Computed values

C54 TiSi<sub>2</sub>, Hf incorporated on the Ti sublattice, substituted fraction x = 1/12 by DFT (PBEsol) → substitution energy E<sub>sub</sub> 0.37 eV
CsH<sub>2</sub>PO<sub>4</sub> (P2<sub>1</sub>/m), Ge incorporated on the P sublattice, substituted fraction x = 1/4 by DFT (PBE) (remark: doubtful) → substitution energy E<sub>sub</sub> 4.30 eV
1T-TiS2 (P-3m1), Sb substituting for S, under +1.5% of biaxial strain in the (0001) plane, 1 in 18 by PBE+D3(BJ) → substitution energy E<sub>sub</sub> 1.95 eV
Co<sub>3</sub>NiFe<sub>8</sub> (Pm-3m), Ge incorporated on the Fe sublattice, substituted fraction x = 1/16 by DFT (PBEsol) → substitution energy E<sub>sub</sub> -1.51 eV
ordered Ga<sub>0.5</sub>Al<sub>0.5</sub>N (Pmc2<sub>1</sub>), Hg incorporated on the Ga sublattice, substituted fraction x = 1/8 by revTPSS (remark: doubtful: it includes the strain energy of another functional's geometry) → substitution energy E<sub>sub</sub> 5.17 eV
2H-GaAs, Sn incorporated on the Ga sublattice, substituted fraction x = 1/24 by r2SCAN meta-GGA (remark: doubtful: it includes the strain energy of another functional's geometry) → substitution energy E<sub>sub</sub> 1.59 eV
inverse spinel MgGa<sub>2</sub>O<sub>4</sub> (Imma), In incorporated on the Ga sublattice (4-fold site), substituted fraction x = 1/16 by DFT-LDA (remark: doubtful: it includes the strain energy of another functional's geometry) → substitution energy E<sub>sub</sub> 1.13 eV
InAl<sub>2</sub>N<sub>3</sub> (P3m1), Hg incorporated on the Al sublattice (site 1 of 4), substituted fraction x = 1/12 by PBE+D3(BJ) (remark: doubtful: it includes the strain energy of another functional's geometry) → substitution energy E<sub>sub</sub> 5.96 eV
zinc-blende Si<sub>0.5</sub>Ge<sub>0.5</sub>, Sb incorporated on the Si sublattice, substituted fraction x = 1/27 by DFT (PBEsol) → substitution energy E<sub>sub</sub> 0.88 eV
Cd2SeSO8 (Pm), Bi substituting for Cd (site 2 of 2), 1 in 4 by PBE+D3(BJ) (remark: doubtful: it includes the strain energy of another functional's geometry) → substitution energy E<sub>sub</sub> 1.29 eV
ordered Ge<sub>1.5</sub>Si<sub>1.5</sub>N<sub>4</sub> (Pm), S incorporated on the N sublattice (site 7 of 8), substituted fraction x = 1/16 by DFT (PBE) → substitution energy E<sub>sub</sub> 3.39 eV
TiSSe (P3m1), Cl incorporated on the Se sublattice, substituted fraction x = 1/9 by SevenNet-l3i5 (machine-learned potential) (remark: doubtful: it includes the strain energy of another functional's geometry) → substitution energy E<sub>sub</sub> -0.87 eV
FeB-type TiSi (Pnma), Hf substituting for Ti, 1 in 16 by DFT (PBE) → substitution energy E<sub>sub</sub> 0.08 eV
TiTa<sub>3</sub>C<sub>4</sub> (Pmmm), Hf incorporated on the Ta sublattice (site 2 of 2), substituted fraction x = 1/12 by BLYP (remark: doubtful: it includes the strain energy of another functional's geometry) → substitution energy E<sub>sub</sub> -0.78 eV
Pd<sub>2</sub>Si (I4/mmm), Au incorporated on the Pd sublattice, 1-in-16 doping, with +1.5% equibiaxial strain parallel to (001) by DFT (PBEsol) → substitution energy E<sub>sub</sub> 1.07 eV
Fe<sub>6</sub>PtNi (Fm-3m), Cu incorporated on the Ni sublattice, substituted fraction x = 1/4 by DFT (PBE) → substitution energy E<sub>sub</sub> 0.23 eV
stannite Cu<sub>2</sub>CoSnS<sub>4</sub>, Fe incorporated on the Co sublattice, substituted fraction x = 1/4 by DFT (PBEsol) → substitution energy E<sub>sub</sub> -0.12 eV
In<sub>2</sub>AlN<sub>3</sub> (P3m1), Ge incorporated on the Al sublattice (site 2 of 2), substituted fraction x = 1/6 by PET-OMat-S (machine-learned potential) → substitution energy E<sub>sub</sub> 2.93 eV
Hf<sub>2</sub>Mo<sub>2</sub>CN (Cmmm), S incorporated on the N sublattice, substituted fraction x = 1/4 by DFT-LDA (remark: doubtful: it includes the strain energy of another functional's geometry) → substitution energy E<sub>sub</sub> 3.06 eV
TiPtSTe<sub>3</sub> (Pm), Sb incorporated on the Te sublattice (site 2 of 3), substituted fraction x = 1/12 by PBE+D3(BJ) → substitution energy E<sub>sub</sub> 0.21 eV
CuAu-I ordered In<sub>0.5</sub>Ga<sub>0.5</sub>As, Ge incorporated on the In sublattice, substituted fraction x = 1/8 by DFT (PBE) → substitution energy E<sub>sub</sub> 0.88 eV
In<sub>3</sub>Ga<sub>2</sub>AlN<sub>6</sub> (Cm), Si incorporated on the Ga sublattice (site 1 of 2), substituted fraction x = 1/6 by DFT (PBEsol) → substitution energy E<sub>sub</sub> -0.79 eV
4H-SiC, Sb incorporated on the Si sublattice (site 2 of 2), substituted fraction x = 1/16 by DFT (PBE) (remark: doubtful: it includes the strain energy of another functional's geometry) → substitution energy E<sub>sub</sub> 4.90 eV
ordered In<sub>0.25</sub>Ga<sub>0.5</sub>Al<sub>0.25</sub>P (P-4m2), N incorporated on the P sublattice (next to 2 Al and 2 Ga), substituted fraction x = 1/16 by r2SCAN+rVV10 (remark: doubtful: it includes the strain energy of another functional's geometry) → substitution energy E<sub>sub</sub> 0.36 eV